DFT results

a 5-atom Au cluster on Ag(111), lowest flat-lying form; r2SCAN+rVV10; shortest Au-Au distance in the cluster: 2.74 angstrom; d_min to surface Ag: 2.73 angstrom; net atomic charge summed over the cluster, Bader method: -0.91 e; sum of the Hirshfeld spin moments of the cluster atoms: 0.0 Bohr magnetons; E_adh (vs. isolated cluster at its as-adsorbed geometry, positive if bound): 7.84 eV
cluster of 6 Au atoms on the bare TaC(100) surface, lowest-energy non-flat-lying structure; r2SCAN+rVV10; shortest Au-Au distance in the cluster: 2.69 angstrom; d_min to surface C: 2.13 angstrom; net atomic charge summed over the cluster, Bader method: -1.46 e; sum of the Hirshfeld spin moments of the cluster atoms: 0.0 Bohr magnetons; E_adh (vs. isolated cluster at its as-adsorbed geometry, positive if bound): 7.96 eV
2-atom Au cluster on clean beta-phase Si3N4(0001), lowest-energy non-flat-lying structure; r2SCAN+rVV10 (remark: the surface is metastable, as it has a lower form); shortest Au-Au distance in the cluster: 2.48 angstrom; d_min to surface N: 2.09 angstrom; net atomic charge summed over the cluster, Bader method: -0.16 e; sum of the Hirshfeld spin moments of the cluster atoms: 0.0 Bohr magnetons; E_adh (vs. isolated cluster at its as-adsorbed geometry, positive if bound): 3.28 eV
a 4-atom Au cluster on W(110), lowest heaped or upright form; r2SCAN+rVV10; shortest Au-Au distance in the cluster: 2.70 angstrom; d_min to surface W: 2.69 angstrom; net atomic charge summed over the cluster, Bader method: -1.66 e; sum of the Hirshfeld spin moments of the cluster atoms: 0.0 Bohr magnetons; E_adh (vs. isolated cluster at its as-adsorbed geometry, positive if bound): 11.01 eV
cluster of 2 Au atoms on the bare MgO(100) surface, lowest-energy non-flat-lying structure; r2SCAN+rVV10; shortest Au-Au distance in the cluster: 2.47 angstrom; d_min to surface O: 2.11 angstrom; net atomic charge summed over the cluster, Bader method: -0.31 e; sum of the Hirshfeld spin moments of the cluster atoms: 0.0 Bohr magnetons; E_adh (vs. isolated cluster at its as-adsorbed geometry, positive if bound): 1.97 eV